Simulation summary

1. In<sub>2</sub>NaKI<sub>2</sub>Br<sub>2</sub> [P2/m]: SCAN (remark: doubtful: it includes the strain energy of another functional's geometry) mixing enthalpy with respect to P2/m KNaIn<sub>2</sub>I<sub>4</sub> and P2/m KNaIn<sub>2</sub>Br<sub>4</sub> 10.73 meV/atom